At the DFT (r2SCAN) level, Th3In5 (space group Cmcm) shows a states at the Fermi level of 0.48 per eV per atom.

At the r2SCAN with spin–orbit coupling level, AlLa4LiO8 (space group Cmmm, No. 65) shows a valence spin splitting of 0.00 meV, a valence spin splitting coefficient α of 0.00 eV Å, a conduction spin splitting of 0.00 meV and a conduction spin splitting coefficient α of 0.00 eV Å.

At the DFT (r2SCAN) level, WMoMn4 (space group F-43m) shows an interband ε2 (0.5 eV) of 80, an interband ε2 (0.75 eV) of 51, an interband ε2 (1 eV) of 44, an interband ε2 (1.25 eV) of 43, an interband ε2 (1.5 eV) of 40 and an interband ε2 (2 eV) of 31.

At the DFT (r2SCAN) level, Zn4NiY5 (space group P4/mmm, No. 123) shows an elastic constant (C11) of 110 GPa, an elastic constant (C12) of 48.4 GPa, an elastic constant (C13) of 50.8 GPa, an elastic constant (C33) of 103 GPa, an elastic constant (C44) of 39.7 GPa and an elastic constant (C66) of 44.5 GPa.